formula	case	functional	remark	result
Si(100)-(2×1), with one H on each dimer atom	etch step H2O2(g) → H2O (near the surface, with no covalent bond to it) + O (on the site's own Si and its neighbour Si), with the surface's Si-Si parted (the first reaction of H2O2 near the Si-Si back bond of (*O)(*Si)(*SiH)SiH; O inserted in one of its back bonds), 1.18 nm² cell	r2SCAN+rVV10	not checked against measurements	pre-reaction adsorption energy, negative for a bound state -0.37 eV; reaction energy referenced to the separated reactants -5.82 eV
OH-covered amorphous SiO$_2$ (4.1 nm⁻²)	etch step (*O)3Si(OH) + FNO(g) → (*O)3SiF + OH(NO)(g) (FNO replacing OH), initial Si site coordination: 4 O at 1.59/1.61/1.64/1.65 Å, A$_{cell}$ = 1.45 nm²	HSE06-D3(BJ)//r2SCAN+rVV10	not checked against measurements; one patch of a glass that a learned potential made; one site of one small amorphous model; the surface is metastable, as it has a lower form	pre-reaction adsorption energy, negative for a bound state -0.40 eV; ΔE$_r$ from isolated reactants to desorbed products -0.57 eV; reaction energy before product desorption, relative to the separated reactants -0.75 eV; energy change on desorption of the gaseous product 0.18 eV